Calculated properties

Pt1 S8 Sn3 [P-3m1] was studied in LDA, where its electron effective mass equals 0.49 m₀. HfCoIr2Si4 [Pm] was studied in GGA-PBEsol, where its volume equals 14.2 Å³/atom. Cu3 Rh3 Sn2 [R-3m] was studied in revPBE, where its average DOS within approximately ±0.2 eV of the Fermi level equals 0.642 states/eV per atom. Within rev-vdW-DF2, Bi2 Sb2 Sn1 Te7 [P3m1] ((0001) plane strained biaxially by +0.8%) is found to have a cell parameter a of 4.429 angstrom, a lattice parameter c of 23.75 angstrom, a density ρ of 6.885 g/cm3, a mean distance to the closest neighbouring atom of 3.106 angstrom, a shortest bond length from Bi to its first coordination sphere of 3.090 angstrom and a longest Bi–X distance (X = first-shell neighbor) of 3.277 angstrom. Within PBE0@PBE, a sheet of Bi1 Sb1 Se1 Te2 (-1.5% equibiaxial in-plane strain) is found to have a calculated minimum direct band gap of 2.021 eV. Within GGA-PBEsol, InGa6As7 [R3m] is found to have a volume of 23.5 Å³/atom. Fe1 O4 [C2/c] (at the lattice parameters of RuO4) was studied in HSE, where its calculated minimum direct band gap equals 1.881 eV. Within WC, Nb1 O4 P1 [Cmmm] (remark: doubtful) is found to have an average DOS within approximately ±0.2 eV of the Fermi level of 0.064 states/eV per atom.